DFT results

DFT (r2SCAN) predicts that a Ga atom (bonded to 4 O; 3.98 Å from the defect) at an O vacancy (charge +2; the missing O was bonded to 3 Ga; nearest metals Ga at 2.2 Å, Ga at 2.6 Å, Ga at 2.9 Å, Ga at 3.1 Å and Ga at 3.1 Å) in amorphous In-Ga mixed oxide with a molar In-to-Ga ratio of 1:5 (remark: such values missed their lab check; a learned potential made the glass) has a quadrupole interaction constant C_Q of the ⁷¹Ga nucleus of -17.4 MHz and a η (EFG) of 0.77. LAK on r2SCAN geometries predicts that a Ga atom (neighbours O at 1.81, 1.83, 1.89 and 1.92 Å; nearest metal Ga at 2.72 Å; 3.09 Å from the defect) at interstitial H (charge +1; as a hydroxyl; nearest metals Zn at 2.3 Å, Ga at 2.4 Å, Zn at 2.8 Å, Ga at 3.0 Å and Ga at 3.1 Å) in amorphous Ga-Zn oxide (Ga:Zn = 2:1) (remark: such values missed their lab check; a learned potential made the glass) has a quadrupole interaction constant C_Q of the ⁷¹Ga nucleus of -24.3 MHz and a η (EFG) of 0.67. HSE06 on r2SCAN geometries gives a Ga atom (bonded to 5 O; to 4 O without the defect; 3.97 Å from the defect) at an O vacancy (charge 0; the missing O was bonded to 3 Ga; nearest metals Ga at 1.6 Å, Ga at 1.7 Å, Ga at 2.3 Å, Ga at 3.2 Å and Ga at 3.3 Å) in amorphous Ga-Zn mixed oxide with a molar Ga-to-Zn ratio of 5:1 (remark: such values missed their lab check; a learned potential made the glass; includes a lasting rearrangement of the glass) a quadrupole interaction constant C_Q of the ⁷¹Ga nucleus of -15.2 MHz.